compound; space group; functional; result
GeSn2N4; Pm; PBEsol; "density 5.854 g/cm³; mean distance to the nearest neighbour 1.939 Å; lattice constant a 8.456 Å; lattice constant b 3.305 Å; lattice constant c 8.483 Å; β of the conventional cell 118.8 °"
Au4N3Br3; C2; PBE; "density 8.312 g/cm³; mean distance to the nearest neighbour 2.186 Å; lattice constant a 11.66 Å; lattice constant b 5.530 Å; lattice constant c 8.212 Å; β of the conventional cell 126.2 °"
zinc cadmium bismuth oxide (ZnCdBi4O12); Pm; r²SCAN; "density 8.065 g/cm³; mean distance to the nearest neighbour 2.102 Å; lattice constant a 5.438 Å; lattice constant b 7.940 Å; lattice constant c 5.750 Å; β of the conventional cell 90.42 °"
Bi2GaSbTe6; Cm; PBE+D3(BJ); "density 6.989 g/cm³; mean distance to the nearest neighbour 2.931 Å; mean distance from Ga to its 6 nearest neighbours 3.242 Å"
CsRb3As4O8; Pm; r²SCAN; "density 4.122 g/cm³; mean distance to the nearest neighbour 2.034 Å; lattice constant a 7.532 Å; lattice constant b 5.521 Å; lattice constant c 7.919 Å; β of the conventional cell 91.87 °"
As2S2Se; I41md; r²SCAN+D3(BJ); "density 3.380 g/cm³; mean distance to the nearest neighbour 2.307 Å; lattice constant a 6.285 Å; lattice constant c 14.57 Å; mean distance from Se to its 2 nearest neighbours 2.480 Å"
Li4As3PSe8; Cm; PBEsol; "density 4.689 g/cm³; mean distance to the nearest neighbour 2.447 Å; lattice constant a 13.12 Å; lattice constant b 7.647 Å; lattice constant c 7.641 Å; β of the conventional cell 122.3 °"
Sn2GeSi7C2; Cm; r²SCAN; "density 3.987 g/cm³; mean distance to the nearest neighbour 2.138 Å; lattice constant a 16.42 Å; lattice constant b 3.608 Å; lattice constant c 7.676 Å; β of the conventional cell 103.5 °"
ScInGeSiO7; P1; PBEsol; "density 4.594 g/cm³; mean distance to the nearest neighbour 1.759 Å; lattice constant a 4.832 Å; lattice constant b 5.443 Å; lattice constant c 5.448 Å; mean distance from Sc to its 6 nearest neighbours 2.116 Å"
Hg2TeO4; P2/c; r²SCAN+D3(BJ); "density 7.502 g/cm³; mean distance to the nearest neighbour 1.961 Å; lattice constant a 6.539 Å; lattice constant b 4.943 Å; lattice constant c 8.119 Å; β of the conventional cell 90.37 °"
Nb2MoCo9 intermetallic; R3m; PBEsol; "density 9.911 g/cm³; mean distance to the nearest neighbour 2.447 Å; lattice constant a 5.064 Å; lattice constant c 18.38 Å; mean distance from Nb to its 12 nearest neighbours 2.543 Å"
HfZrSi2Se2; Imma; PBEsol; "density 7.506 g/cm³; mean distance to the nearest neighbour 2.658 Å; lattice constant a 5.048 Å; lattice constant b 5.048 Å; lattice constant c 16.80 Å; mean distance from Zr to its 9 nearest neighbours 2.795 Å"
Ti4Ge2Ni3Si3; C2; PBEsol; "density 6.010 g/cm³; mean distance to the nearest neighbour 2.433 Å; lattice constant a 8.856 Å; lattice constant b 7.689 Å; lattice constant c 4.856 Å; β of the conventional cell 93.88 °"
In4AsN3; P-43m; PBE; "density 6.303 g/cm³; mean distance to the nearest neighbour 2.283 Å; lattice constant a 5.335 Å; mean distance from N to its 4 nearest neighbours 2.249 Å; mean distance from As to its 4 nearest neighbours 2.520 Å"
CsRbNa2Be2F8; P3; PBEsol; "density 3.023 g/cm³; mean distance to the nearest neighbour 1.848 Å; lattice constant a 5.470 Å; lattice constant c 9.206 Å; mean distance from Rb to its 9 nearest neighbours 3.016 Å; mean distance from Cs to its 9 nearest neighbours 3.072 Å"
Cs2Pb2BrCl5; I4/mmm; PBEsol; "density 4.295 g/cm³; mean distance to the nearest neighbour 3.053 Å; lattice constant a 7.937 Å; lattice constant c 11.51 Å; mean distance from Br to its 2 nearest neighbours 2.939 Å; mean distance from Cl to its 2 nearest neighbours 2.808 Å"